Simulation summary

compound  symmetry  system  method  result  experiment
MnNiSi  Pnma  (210) surface  r²SCAN  work function 4.86 eV  -
Hg5K9Te5Tl  P1, No. 1  -  G0W0 with spin-orbit coupling  computed band gap 1.89 eV  -
Cs2F6Si  Fm-3m, No. 225  (551) slab  r2SCAN+rVV10  surface energy 0.25 J/m²  -
GeMg2O4  P4122, No. 91  -  HSE06  computed least direct gap 5.72 eV; computed band gap with spin-orbit coupling 5.70 eV; density 4.28 g/cm³; energy above competing phases 19 meV/atom  GeMg2O4 (olivine, Pnma): density = 4.018 g/cm³ (298 K); GeMg2O4 (spinel, Fd-3m): optical gap = 5.1 eV (film, spectroscopic ellipsometry)
O6Ta2V  P42/mnm, No. 136  -  r2SCAN+rVV10  net magnetic moment 0.00 μB per atom  -
RbPb2BiSe4  R3m  -  HSE06 with spin-orbit coupling  excess of the least direct gap over the band gap by HSE06 with spin-orbit coupling 0.08 eV; narrowing of HSE06's band gap by spin-orbit coupling 0.48 eV  -
Ag5Cu2I8  P-42m, No. 111  -  r²SCAN  density 5.44 g/cm³; energy above competing phases 19 meV/atom; cohesive energy 2.41 eV/atom; states at Fermi level 0.56 per eV per atom  -
GaO5ScZn2  P63/mmc, No. 194  (11-20) slab  r²SCAN  surface energy 1.28 J/m²  -
NW2  P63/mmc, No. 194  -  r²SCAN  volume 12.2 Å³ per atom  -
Sr3PtHfTiO9  P21/c  -  r²SCAN  density 7.27 g/cm³; energy above competing phases 4 meV/atom; cohesive energy 6.13 eV/atom  -
O4Tl3V  P63, No. 173  (10-10) slab  r²SCAN  surface energy 0.14 J/m²  -
BeCuLiS4Sn  I-4, No. 82  -  r²SCAN  electronic permittivity by r2SCAN 6.67  -
CaIn2As2  R-3m  -  r²SCAN  net magnetic moment 0.00 μB per atom  -
As2Ga2ScTe2  P-3m1, No. 164  (0001) slab  r2SCAN+rVV10  work function 5.26 eV  -
KLaTe2  R-3m  -  r2SCAN+rVV10  mean surface energy of the equilibrium shape 0.41 J/m²; share of the equilibrium shape on its main form of face 83 %; flatness of the equilibrium shape 1.09; elongation of the equilibrium shape 1; sphericity of the equilibrium shape 0.84; formation energy of a 5 nm particle -1.606 eV per atom  -
B3Ba4CaKO9Te  I4/mcm, No. 140  -  r²SCAN  net magnetic moment 0.00 μB per atom  -